Compound  Space group  Case  Theory  Remark  Result
TaRuRhNi  Pmmm, orthorhombic  -  WC  -  density of states within about 0.2 eV of the Fermi energy 0.863 states/eV per atom; average electron speed at the Fermi level 3.429 10⁵ m/s
CuSi2P3  Imm2, orthorhombic  -  hybrid DFT (HSE06)  -  theoretical bandgap 0.3 eV
Cs2IrClBr5  I4mm, tetragonal  -  OFR2  -  V/N 32 Å³/atom
ScSbO4  Cmmm, orthorhombic  under uniaxial strain of +1.6% in the [010] direction, other dimensions fixed  DFT (r2SCAN)  -  strain-induced change in total energy 2.629 meV atom⁻¹; uniaxial stress (tension positive) 4.780 GPa
Ti3Os  Immm  -  DFT-LDA  without LO-TO splitting  highest-frequency Γ mode without LO–TO splitting 300 1/cm
ordered Mg0.6Zn0.4Se0.4Te0.6  Imm2, orthorhombic  -  hybrid DFT (HSE06)  -  theoretical lowest direct band-gap energy E_dir 2.564 eV
ordered Sr0.5Ca0.5Al  Amm2, orthorhombic  -  hybrid DFT (HSE06)  without LO-TO splitting  highest-frequency Γ mode without LO–TO splitting 314 1/cm
AuCuIn2O4  P-6m2  -  LAK  -  effective mass of electrons 0.45 mₑ
Ta5Zr  Cmmm, orthorhombic  -  DFT (PBEsol)  -  theoretical bandgap 0.0 eV
RbTl2NbSe4  I-42m  at 2 GPa  DFT (r2SCAN)  without LO-TO splitting  highest-frequency Γ mode without LO–TO splitting 317 1/cm
CuCdAlS3  Cm, monoclinic  -  DFT (r2SCAN)  without LO-TO splitting  highest-frequency Γ mode without LO–TO splitting 470 1/cm
ordered ReS1.25Se0.75  Cm, monoclinic  -  r2SCAN+D3(BJ)-ATM  -  V/N 19 Å³/atom
NaAgLiRhH6  P3m1, trigonal  -  DFT (r2SCAN)  -  theoretical bandgap 2.2 eV
YHCl2  P63/mmc, hexagonal  -  r2SCAN+D3(BJ)  -  V/N 20 Å³/atom
Ca2Rh3Ni  R-3m, rhombohedral  -  vdW-DF-cx  doubtful: it includes the strain energy of another functional's geometry  formation enthalpy -0.4 eV/atom
Ag2PbCdCl6  R3, rhombohedral  -  hybrid DFT (HSE06)  -  formation enthalpy -1.0 eV/atom
Zr2TaSiC4  P3m1  +3% biaxial strain in the (11-20) plane  AM05  -  density of states within about 0.2 eV of the Fermi energy 0.410 states/eV per atom
ordered NaMgSb0.5P0.5  P4/nmm, tetragonal  SL with (m, n) = (2, 2)  PET-OMat-S (machine-learned potential)  -  shear modulus (VRH average) 17.89 GPa; VRH Young's modulus 45.16 GPa; elastic stiffness coefficient c11 68.61 GPa; elastic stiffness coefficient c12 6.22 GPa; elastic stiffness coefficient c13 19.27 GPa; elastic stiffness coefficient c33 57.71 GPa
NbAu  P4/nmm  -  hybrid DFT (HSE06)  -  V/N 18 Å³/atom
Cu3P2 (cupric phosphide)  P-4m2, tetragonal  -  BEEF-vdW  -  density of states within about 0.2 eV of the Fermi energy 0.417 states/eV per atom
PbTiF6  Fm-3m  -1.5% uniaxial strain along [001]  DFT (r2SCAN)  without LO-TO splitting  highest-frequency Γ mode without LO–TO splitting 642 1/cm
KAgZn3O4  Cm, monoclinic  (010) plane strained biaxially by +2.4%  MACE-MPA-0 (machine-learned potential)  -  lowest optical phonon frequency at Γ (imaginary shown as negative) 40.34 1/cm
Ga2NSb  Pmc21  +2.4% uniaxial strain along [100], other dimensions held  DFT-LDA  -  density of states within about 0.2 eV of the Fermi energy 0.189 states/eV per atom
Zr3RhAl3Sn2  P-62m  -  PET-OMat-S (machine-learned potential)  -  formation enthalpy -0.6 eV/atom